{"compound": "GaAlSb2", "space_group": "P-4m2", "system": "Re on Al's site, an ordered alloy", "method": "DD-RSH-CAM", "distance from the Re atom to its nearest neighbour, Sb (charge +1) [Å]": 2.58, "displacement of the Re atom from the lattice site (charge +1) [Å]": 0.06, "distance from the Re atom to its nearest neighbour, Sb (charge 0) [Å]": 2.57, "displacement of the Re atom from the lattice site (charge 0) [Å]": 0.03, "distance from the Re atom to its nearest neighbour, Sb (charge -1) [Å]": 2.56, "displacement of the Re atom from the lattice site (charge -1) [Å]": 0.11}